At the DFT-HSE06 level, Si migration along the Si⁰-Si³⁺-O path at the Si(001)/SiO2 interface under +3.7% strain (model A, entry 1, Si-Si bond length 2.39 Å, Si-O-Si bond angle 118°) shows an energy change ΔE of the diffusion jump of 1.78 eV and a migration barrier Em of 2.13 eV. At the HSE06 level, O/Ru(1 ML)/Ir(111) shows an O adsorption energy at 1/4 ML coverage of -2.93 eV, a differential O adsorption energy from 1/4 to 1/2 ML of -1.95 eV, a ΔE_ads(O, 1/2 → 1 ML) of -1.63 eV and a Φ(1/4 ML) − Φ(clean) of 0.33 eV.